First-principles data

We ran rev-vdW-DF2 on a 4-atom Ag cluster on α-cristobalite SiO2(101) with 4.9 single silanols per nm² (lowest form found, unreacted with the surface) (remark: the same calculation in r2SCAN+rVV10 missed its lab check; may include a change of the surface itself) and found that its energy to detach one atom as an isolated adatom is 1.88 eV.
We ran r2SCAN+rVV10 on a 6-atom Ag cluster on graphene (lowest form found, unreacted with the surface) (remark: this method missed its lab check; the program warned about an electronic state) and found that its energy to detach one atom as an isolated adatom is 2.36 eV.